1. PbCO3 [R3m]: PBEsol, static, by perturbation theory zero-frequency second-order non-linear optical coefficient d of the powder 7.47 pm/V, maximum co-polarised NLO coefficient d in the static limit 11.13 pm/V
2. SrCu<sub>2</sub>SiSe<sub>4</sub> [I222, No. 23]: DFT (r2SCAN) net magnetic moment μ 0.00 μ_B/atom
3. thorium disilicide (ThSi<sub>2</sub>) [I4<sub>1</sub>/amd, No. 141]: r2SCAN, from the optical spectrum intraband plasma frequency 5.85 eV
4. lanthanum nickel manganese oxide (La<sub>2</sub>NiMnO<sub>6</sub>) [I4/m, No. 87]: r2SCAN+U E<sub>form</sub> -2.84 eV/atom
5. ScCuZn<sub>2</sub> [Fm-3m, No. 225]: DFT (r2SCAN) crystal density 6.67 g cm⁻³, energy above the lowest-energy combination of other phases 59 meV atom⁻¹, E<sub>coh</sub> 2.99 eV/atom, electronic DOS g(E<sub>F</sub>) 0.36 per eV per atom
6. Ca<sub>2</sub>TiGeO<sub>6</sub> [P2<sub>1</sub>/m, No. 11]: r2SCAN, of the electrons alone, at long wavelengths refractive index n 2.181, optical birefringence 0.037
7. Pd<sub>3</sub>Hg [I4/mmm, No. 139]: r2SCAN+rVV10 E<sub>form</sub> -0.19 eV/atom
8. CsLiBe<sub>2</sub>Cl<sub>6</sub> [P1, No. 1]: r2SCAN+rVV10 crystal density 2.64 g cm⁻³, energy above the lowest-energy combination of other phases 2 meV atom⁻¹, E<sub>coh</sub> 3.77 eV/atom
9. cubic perovskite potassium magnesium hydride: hybrid DFT (HSE06) computed minimum direct band gap 5.85 eV
10. Zr<sub>4</sub>Nb<sub>5</sub>WAl<sub>2</sub> [Amm2, No. 38]: linear response in PBEsol electron-phonon coupling constant λ 1.29
11. Pb3Nb4O13 [R3m]: DFT (r2SCAN) E<sub>form</sub> -2.48 eV/atom
12. SrCu2In [R-3m]: DFT (r2SCAN) average volume per atom 23.2 Å3/atom
13. GeTeSe [I212121]: r2SCAN+rVV10 with independent particles and r2SCAN+rVV10's gap ε<sub>∞</sub> (IPA) 9.60, polarization anisotropy of the absorption onset 0.12 eV
14. KAu3S2 [P63/mmc]: DFT (r2SCAN) E<sub>form</sub> -0.42 eV/atom
15. LiHo<sub>2</sub>In [Fm-3m, No. 225]: PBEsol, Reuss's bound at 300 K Reuss-averaged bulk modulus at 300 K (PBEsol) 52 GPa
16. actinium mononitride (AcN) [R3m, No. 160]: r2SCAN+rVV10 average volume per atom 21.1 Å3/atom
17. KSr<sub>2</sub>SbS<sub>4</sub> [Cm, No. 8]: r2SCAN+rVV10 E<sub>form</sub> -1.64 eV/atom
18. Ba<sub>4</sub>AsNTe [I4mm, No. 107]: r2SCAN+rVV10 crystal density 5.29 g cm⁻³, energy above the lowest-energy combination of other phases 21 meV atom⁻¹, E<sub>coh</sub> 4.10 eV/atom
19. Mg<sub>2</sub>Zr<sub>2</sub>Se<sub>2</sub>S<sub>3</sub> [P-3m1, No. 164]: r2SCAN, from the optical spectrum intraband plasma frequency 3.36 eV
20. rhodium dihydride (RhH<sub>2</sub>) [Fm-3m, No. 225]: linear response in PBEsol electron-phonon coupling constant λ 0.32
21. AcMgBiAs [I4/mmm, No. 139]: r2SCAN+rVV10, from the optical spectrum intraband plasma frequency 4.16 eV
22. Na2InNbS4 [I-42m]: r2SCAN+rVV10 net magnetic moment μ 0.00 μ_B/atom
23. Sr2(CO3)(SeO3) [P21/m]: DFT (PBEsol) E<sub>form</sub> -2.15 eV/atom
24. strontium tetrafluoroberyllate (SrBeF<sub>4</sub>) [P2<sub>1</sub>/c, No. 14]: DD-r2SCANH with spin-orbit coupling computed VBM–CBM gap 13.84 eV
25. LiAg2 [P-3m1]: optB86b-vdW E<sub>form</sub> -0.11 eV/atom
26. CoAlV<sub>2</sub>O<sub>8</sub> [Cm, No. 8]: DFT (r2SCAN) static relative permittivity 17.8
27. LiTlI2 [I4/mcm]: r2SCAN+rVV10 E<sub>form</sub> -1.04 eV/atom
28. NaGaI<sub>4</sub> [Pmn2<sub>1</sub>, No. 31]: r2SCAN+rVV10 compression modulus 11 GPa
29. Nb<sub>2</sub>PTe<sub>2</sub> [P-3m1, No. 164]: r2SCAN+rVV10 intraband plasma frequency maximised over crystal directions 4.25 eV, ħω_p,max − ħω_p,min 3.33 eV
30. Ba<sub>3</sub>SrAs<sub>2</sub> [P-3m1, No. 164]: DFT (r2SCAN) net magnetic moment μ 0.00 μ_B/atom
31. GaSeBr [Pca21]: HSE06+D3 computed VBM–CBM gap 3.54 eV
32. CrB-type niobium monoboride: PBEsol, fully quasi-harmonic full-QHA α<sub>V</sub>/3 at 300 K (PBEsol) 5.0 10⁻⁶/K; vs experiment: linear thermal expansion coefficient = 12.9 10⁻⁶/K (δ, CrB type)